| Formula | Method | Remark | Activation energy from the adsorbed reactant [eV] | Transition-state energy relative to the gas-phase reactant [eV] |
|---|---|---|---|---|
| N loss from HCN* to give CH* and N* on the Si-terminated (10-11) facet of hexagonal-phase MoSi2 | RPBE//rev-vdW-DF2 | a much lower path may exist | 1.57 | 0.41 |